DFT results

| compound | space group | theory | remark | result |
|---|---|---|---|---|
| Pm-3m TiTc(100) on I-42d SiO2(001) | - | r2SCAN+rVV10 | - | shortest distance across 2.00 Å; interface dipole -2.88 eV |
| Fm-3m Pb(110) on R3m GeTe(11-20) | - | r2SCAN+rVV10 | - | shortest distance across 2.93 Å; interface dipole -0.663 eV |
| GdCuAs₂ | P4/nmm | DFT-r2SCAN | - | energy of formation -0.9 eV per atom |
| Sb₂Te₃(0001)/RbErO₂(0001) heterojunction, coincidence cell 2 | - | r2SCAN+rVV10 with HSE06 band edges | 4f levels left out | valence offset (film less substrate) 0.511 eV; conduction offset (film less substrate) -4.37 eV |